Calculated properties

[PBEsol on HSE06 geometries] monoclinic hafnium dioxide, Lu–Y defect pair (Lu_Hf–Y_Hf), charge -1, spin 1/2, about C1 symmetry, nucleus: O with 1 Hf at 2.10 Å, 1 Lu at 2.24 Å and 1 Y at 2.34 Å, with the most spin (remark: this charge is never the stable one): isotropic hyperfine parameter a for ¹⁷O = -18.9 MHz, axial component of the ¹⁷O hyperfine tensor, (A∥ − A_iso)/2 = -76.3 MHz, e²qQ/h for ¹⁷O = -8.94 MHz, local spin population from Voronoi analysis = 0.524 electrons